At the HSE06 level, an O vacancy near the interface of nitrided SiO2 on 4H-SiC(11-20) (distance to interface 1 = 3.4 Å, in a-SiO₂, Si coordination number 2) (remark: one site in one model; one charge is only metastable; this method missed its lab check; includes rebonding) shows an offset ΔQ of the potential energy minima in the configuration coordinate diagram, +2/0 of 16.3 amu^½ Å.